formula & case & theory & remark & Co 2p3/2 binding energy (referenced to the Fermi level, calibrated to one measured line) [eV] \\
\hline
bare Co(0001) & surface Co atom (bonded to 9 Co, and to Cl of the adsorbate; 0.1 Å above the adsorbate-free surface's top heavy atom; one of 5 alike) beside the adsorbed product of the step TiCl4 → TiCl3* + Cl*, coverage 1.19 per nm² & r2SCAN ΔSCF on r2SCAN+rVV10 geometries & its lab check passed, but had no case like this; its calibration, in a metal, may not carry over; the product may have lower forms; about the mean of a spin-split line & 778.27 \\